Calculated properties

compound & space group & case & functional & remark & result \\
\hline
monoclinic hafnium oxide & No. 14 & Ti interstitial defect (Ti_i) & r2SCAN & the spin is unsure; a lower state may be missing & μ_Ti in the PAW sphere at defect charge state q = +1 0.64 μ_B; μ_Ti in the PAW sphere at defect charge state q = -1 0.41 μ_B \\
4H-silicon carbide & No. 186 & Ti-on-C substitution (Ti_C), lattice site of multiplicity 2 and Wyckoff letter b, bonded to 4 Si, bond lengths averaging 1.88 Å & r2SCAN & the spin is unsure & μ_Ti in the PAW sphere at defect charge state q = -1 0.22 μ_B \\
ferroelectric LiTaO3 & R3c & Ti on Ta's site & r2SCAN & this charge state isn't settled & μ_Ti in the PAW sphere at defect charge state q = +2 -0.03 μ_B; μ_Ti in the PAW sphere at defect charge state q = -2 0.68 μ_B \\